Calculated properties

## Ru(0001)-p(2×2)-O (θ = 1/4, hcp sites), C atom (bonded to H, O and C) of intact adsorbed MeCHO, θ = 0.99 nm⁻²
RPBE ΔSCF on r2SCAN+rVV10 geometries results
remark: not checked against measurements
core-level C 1s binding-energy shift (relative to C bonded to H, O and C in gaseous MeCHO, after adding the adsorbate-free surface's work function): -3.45 eV